Crystal  Symmetry  System  Theory  a-axis length [Å]  Lattice parameter c [Å]  Crystallographic density D$_{x}$ [g/cm³]  Mean nearest-neighbor separation [Å]  Distance from chromium to the closest atom in its first coordination shell [Å]  Longest Cr–X distance (X = first-shell neighbor) [Å]
tetragonal Br$_{5}$ClCrCs$_{2}$  I4mm  (001) in-plane biaxial strain of +2.4%  r2SCAN  7.399  11.11  4.109  2.732  2.320  2.534